First-principles data

According to HSE06 on r2SCAN geometries, a Zn atom (bonded to 4 O; 3.91 Å from the defect) at interstitial H (charge +1; as a hydroxyl; nearest metals Ga at 2.4 Å, Zn at 2.6 Å, Ga at 3.2 Å, Zn at 3.4 Å and Zn at 3.6 Å) in a-Ga-Zn-O (cation ratio Ga:Zn = 1:1) (remark: such values missed their lab check; a learned potential made the glass; includes a lasting rearrangement of the glass) has a ⁶⁷Zn quadrupolar coupling constant C_Q of -21.1 MHz.

At the HSE06 on r2SCAN geometries level, a Zn atom (bonded to 4 O; 3.22 Å from the defect) at an O vacancy (charge 0; the missing O was bonded to 3 Zn; nearest metals Zn at 1.5 Å, Zn at 1.7 Å, Zn at 1.7 Å, Zn at 2.9 Å and Zn at 3.2 Å) in a-In-Zn-O (cation ratio In:Zn = 1:2) (remark: such values missed their lab check; a learned potential made the glass) shows a ⁶⁷Zn quadrupolar coupling constant C_Q of 31.3 MHz.

At the LAK on r2SCAN geometries level, a Zn atom (bonded to 4 O; 3.53 Å from the defect) at an O vacancy holding two H (charge 0; as two H on metals; the missing O was bonded to 2 In and 2 Zn; nearest metals Zn at 1.9 Å, In at 2.2 Å, In at 2.5 Å, Zn at 2.7 Å and Zn at 3.6 Å) in a-In-Zn-O (cation ratio In:Zn = 1:5) (remark: such values missed their lab check; a learned potential made the glass) shows a ⁶⁷Zn quadrupolar coupling constant C_Q of 12.5 MHz.

At the r2SCAN meta-GGA level, a Zn atom (bonded to 4 O; 2.46 Å from the defect) at an O vacancy holding one H (charge -1; as H on metal; the missing O was bonded to 1 Ga and 2 Zn; nearest metals Zn at 1.5 Å, Ga at 1.6 Å, Zn at 1.9 Å, Ga at 3.2 Å and Zn at 3.2 Å) in a-Ga-Zn-O (cation ratio Ga:Zn = 1:2) (remark: such values missed their lab check; a learned potential made the glass; metals trap two of the electrons, and in HSE06 such forms are almost never as stable as charge +1) shows a ⁶⁷Zn quadrupolar coupling constant C_Q of 25.6 MHz and a quadrupolar asymmetry of 0.57.

According to r2SCAN meta-GGA, a Zn atom (bonded to 4 O and 1 H; to 4 O without the defect; 1.77 Å from the defect) at an O vacancy holding one H (charge -1; as H on metal; the missing O was bonded to 1 Ga and 3 Zn; nearest metals Ga at 1.7 Å, Zn at 1.8 Å, Zn at 2.3 Å, Zn at 2.6 Å and Zn at 3.1 Å) in a-Ga-Zn-O (cation ratio Ga:Zn = 1:5) (remark: such values missed their lab check; a learned potential made the glass; it may ionize in a larger cell; metals trap two of the electrons, and in HSE06 such forms are almost never as stable as charge +1; the sign means little, as η is near 1) has a ⁶⁷Zn quadrupolar coupling constant C_Q of -23.6 MHz and a quadrupolar asymmetry of 0.94.